Calculated properties

| Crystal | Case | Functional | Remark | Result |
|---|---|---|---|---|
| uncovered (111) face of iridium | Cl atom (bonded to Si) of intact adsorbed SiCl4, surface concentration Γ = 0.98 nm⁻² | r²SCAN ΔSCF on r²SCAN+rVV10 geometries | not checked against measurements; at best metastable, as a reacted form is lower; a charge-transfer final state, so the main line may lie higher | Cl 2p3/2 XPS chemical shift referenced to Cl bonded to Si in the free SiCl4 molecule after addition of the adsorbate-free surface's work function -2.38 eV; final-state component ΔE_final of the Cl 2p3/2 shift from Cl bonded to Si in SiCl4 gas, after addition of the work function of the surface without adsorbate -2.26 eV |
| SiO2 (amorphous, 4.1 surface OH per nm²) | Cl atom (in ClHHfO; bonded to Hf; accepting an H bond from O) of the adsorbed product of the step (O)2HfCl2* + H2O → (O)2HfCl(OH)* + HCl (earlier: HfCl4 binds at O-H and loses Cl as HCl, then the grafted group loses Cl as HCl to another O-H), surface concentration Γ = 0.69 nm⁻² | PBEsol ΔSCF on r²SCAN+rVV10 geometries | not checked against measurements; one small patch, and a learned potential made the glass; the surface is metastable, as it has a lower form; the product may have lower forms | ΔE_B(Cl 2p3/2) relative to Hf-bonded Cl in HfCl4 gas -1.07 eV |
| uncovered (110) face of molybdenum | Cl atom (in BCl2; bonded to B, and to 2 Mo of the surface) of the adsorbed product of the step BCl3 → BCl2* + Cl*, surface concentration Γ = 0.89 nm⁻² | RPBE ΔSCF on r²SCAN+rVV10 geometries | not checked against measurements; the product may have lower forms | Cl 2p3/2 XPS chemical shift referenced to Cl bonded to B in the free BCl3 molecule after addition of the adsorbate-free surface's work function -2.42 eV |
| monoclinic HfO2(-111) hydroxylated to 2.3 bridged and 2.3 terminal OH groups/nm² | Cl atom (bonded to Ti, and to Hf of the surface; one of 2 alike) of intact adsorbed TiCl4, surface concentration Γ = 0.76 nm⁻² | PBEsol ΔSCF on r²SCAN+rVV10 geometries | not checked against measurements; a bond of the surface opens | ΔE_B(Cl 2p3/2) relative to Ti-bonded Cl in TiCl4 gas -2.15 eV |
| clean surface of InGaZnO4 in the amorphous phase | Cl atom (bonded to Hf, and to Ga of the surface) of intact adsorbed HfCl4, surface concentration Γ = 0.86 nm⁻² | r²SCAN ΔSCF on r²SCAN+rVV10 geometries | not checked against measurements; one small patch, and a learned potential made the glass | ΔE_B(Cl 2p3/2) relative to Hf-bonded Cl in HfCl4 gas -1.39 eV; initial-state component of the Cl 2p3/2 binding energy shift with respect to Cl bound to Hf in gaseous HfCl4 -0.11 eV; final-state component ΔE_final of the Cl 2p3/2 shift from Cl bonded to Hf in HfCl4 gas -1.28 eV |
| uncovered (0001) face of ruthenium | Cl atom (bonded to B, and to Ru of the surface; one of 3 alike) of intact adsorbed BCl3, surface concentration Γ = 0.99 nm⁻² | PBEsol ΔSCF on r²SCAN+rVV10 geometries | not checked against measurements; at best metastable, as a reacted form is lower | Cl 2p3/2 XPS chemical shift referenced to Cl bonded to B in the free BCl3 molecule after addition of the adsorbate-free surface's work function -2.39 eV |
| pristine (0001) facet of α-phase Al2O3 | Cl atom (in Cl5Si2; bonded to Si, and to Al of the surface; Cl-Si 2.20 Å, Cl-surface Al 2.51 Å; one of 2 alike) of reacted Si2Cl6 (split into Cl5Si2 (on Al and O) and Cl (on Al)), surface concentration Γ = 0.73 nm⁻² | PBEsol ΔSCF on r²SCAN+rVV10 geometries | not checked against measurements; other products may be lower | ΔE_B(Cl 2p3/2) relative to Si-bonded Cl in Si2Cl6 gas -2.08 eV |
| hydroxyl-covered monoclinic ZrO2(-111) with a bridging OH density of 4.5 × 10¹⁴ cm⁻² | Cl atom (bonded to Mo, and to Zr of the surface; accepting an H bond from O) of intact adsorbed MoO2Cl2, surface concentration Γ = 0.75 nm⁻² | HSE06 ΔSCF on r²SCAN+rVV10 geometries | not checked against measurements; a bond of the surface opens | ΔE_B(Cl 2p3/2) relative to Mo-bonded Cl in MoO2Cl2 gas -3.51 eV |
| CoSi2(111) (bare, Si-Co-Si termination) | Cl atom (bonded to Si of the surface) of reacted ClF3 (split into Cl (on Si) and 3 × F (on Si)), surface concentration Γ = 0.91 nm⁻² | r²SCAN ΔSCF on r²SCAN+rVV10 geometries | not checked against measurements; other products may be lower | Cl 2p3/2 binding energy shift relative to Cl bonded to 3 F in gas-phase ClF3, with the work function of the adsorbate-free surface added -8.91 eV; chlorine 2p3/2 chemical shift (initial-state part, relative to chlorine bonded to 3 F in ClF3 vapour, after adding the work function of the surface without adsorbates) -5.81 eV; Cl 2p3/2 binding-energy shift due to final-state effects, relative to chlorine bonded to 3 fluorine atoms in gaseous ClF3, after adding the work function of the surface without adsorbates -3.10 eV |
| uncovered (111) face of copper | Cl atom (in ClH2Si; bonded to Si) of reacted SiH3Cl (split into ClH2Si (on Cu) and H (on Cu)), surface concentration Γ = 1.14 nm⁻² | PBEsol ΔSCF on r²SCAN+rVV10 geometries | not checked against measurements; other products may be lower | Cl 2p3/2 XPS chemical shift referenced to Cl bonded to Si in the free SiH3Cl molecule after addition of the adsorbate-free surface's work function -2.49 eV |
| bare β-Si3N4(0001) | Cl atom (bonded to Si of the surface; Cl-surface Si 2.05 Å) of the adsorbed product of the step HfCl3* → HfCl2* + Cl* (earlier: HfCl4 dissociates at its bond to Cl), coverage 0.67 per nm² | PBEsol ΔSCF on r²SCAN+rVV10 geometries | not checked against measurements; the surface is metastable, as it has a lower form; the product may have lower forms | ΔE_B(Cl 2p3/2) relative to Hf-bonded Cl in HfCl4 gas -2.14 eV |
| clean RuAl(110) | Cl atom (bonded to Si) of intact adsorbed SiHCl3, surface concentration Γ = 1.00 nm⁻² | PBEsol ΔSCF on r²SCAN+rVV10 geometries | not checked against measurements; at best metastable, as a reacted form is lower; the hole is probably overscreened in this small cell; a charge-transfer final state, so the main line may lie higher | Cl 2p3/2 XPS chemical shift referenced to Cl bonded to Si in the free SiHCl3 molecule after addition of the adsorbate-free surface's work function -1.17 eV |